[r2SCAN+rVV10] SnAg2BaSb2 (No. 164): E_form = -0.39 eV/atom
[r2SCAN+U] W3MnCs2O12 (No. 166): E_form = -2.23 eV/atom
[DFT-r2SCAN] ZnMn2C (No. 160): E_form = -0.06 eV/atom
[r2SCAN+rVV10] C3H10NBr (P21/m): E_form = -0.27 eV/atom
[DFT-r2SCAN] alpha-NpNa2O4: E_form = -2.68 eV/atom [measured: formation enthalpy = -1763.8 kJ/mol (α, 298.15 K)]
[DFT-r2SCAN] Sn6Nb6Ca (No. 191): E_form = -0.28 eV/atom
[DFT-r2SCAN] InPd7Se2 (No. 139): E_form = -0.31 eV/atom
[DFT-r2SCAN] Ni4Nb4TaP4 (No. 87): E_form = -0.92 eV/atom